Calculations on the Y-Sc-Rh compound YScRh2 in Fm-3m, cubic with r²SCAN yield a colour CIELAB (L*) of 73, a colour CIELAB (a*) of 2, a colour CIELAB (b*) of 20 and a colour CIELAB (C*) of 20. Calculations on Pd8BiSb2 in P-1 with r²SCAN yield a mean Bader basin volume (Pd) of 17.1 Å³, a mean Bader basin volume (Bi) of 20.4 Å³ and a mean Bader basin volume (Sb) of 17.1 Å³. Calculations on marcasite-type osmium diantimonide with r2SCAN shifted to the HSE06 gap yield a calculated onset above band gap of 0.62 eV, an onset of direct absorption at 10 per μm of 1.71 eV, a direct absorption at 589 nm of 15 per μm and an efficiency of an ideal solar cell 0.5 μm thick by direct absorption of 14.8 %. Calculations on the Sc-Zr-Zn compound Sc4ZrZn in P4/mmm, tetragonal with r²SCAN yield a mean Bader charge (Sc) of 0.93 e, a mean Bader charge (Zr) of -1.58 e and a mean Bader charge (Zn) of -2.13 e. With r²SCAN, we obtain for Ca3NpHf2N6 (calcium neptunium hafnium nitride) in C2/m, monoclinic a net magnetic moment of 0.00 μB per atom. With r²SCAN, we obtain for K2GaB5O10·4H2O in C222_1, orthorhombic a formation energy of -1.92 eV per atom. Calculations on AuNb2S6 (gold niobium sulfide) in C2/m, monoclinic with r2SCAN+rVV10 yield a mean Bader charge (Au) of 0.23 e, a mean Bader charge (Nb) of 1.92 e and a mean Bader charge (S) of -0.68 e. Calculations on the Ba-Pt-Zn-Sn compound BaPt2ZnSn in I-4m2, tetragonal with r²SCAN yield a quadrupole coupling size (Zn) of 6.15 MHz, a highest NQR line (Zn) of 1.85 MHz, a field gradient Vzz (Sn) of -8.08 ×10²¹ V/m² and a field gradient's asymmetry (Sn) of 0.00. With r2SCAN+rVV10 shifted to the HSE06 gap, we obtain for ZnMoPoO6 in P21212 a refractive index at long wavelengths of 2.21, an electronic permittivity of 4.89, a refractive index at 589 nm of 2.28, a birefringence at long wavelengths of 0.137, a birefringence at 589 nm of 0.158 and a Abbe number of 24. With r²SCAN, we obtain for Ba4YSbO8 in Cmmm a density of 6.17 g/cm³. Calculations on CsPtF6 in R-3m with r²SCAN yield a nearest neighbours (Pt–F) of 1.90 Å and a nearest neighbours (Cs–F) of 3.24 Å. Calculations on FrTiI3 (francium titanium iodide) in C2/m, monoclinic with r2SCAN+U+rVV10 shifted to the HSE06 gap yield a refractive index at 589 nm (at 15° from a) of 2.07, a refractive index at 589 nm (at 14° from b) of 2.08 and a refractive index at 589 nm (at 6° from c) of 2.22.